First-principles data

| formula | symmetry | functional | cell volume per atom [A^3/atom] |
|---|---|---|---|
| Pd7PbAs2 | I4/mmm, No. 139 | r²SCAN | 16.9 |